First-principles data

Crystal & Symmetry & System & Theory & Remark & Surface formation energy [J m-2] \\
\hline
Cu$_2$Sn(10$\bar{1}$2) & P6$_3$/mmc & - & r2SCAN+rVV10 & perhaps lowered by a distortion & 0.26 \\
ZrSeS(001) & P2/m & - & r2SCAN+rVV10 & - & 0.35 \\
BaLu2Rh6 & P-3m1 & (0001) surface, another cut & PBE & - & 0.58 \\
LaLuMg$_2$(210) & Fm$\bar{3}$m & - & r2SCAN & - & 1.04 \\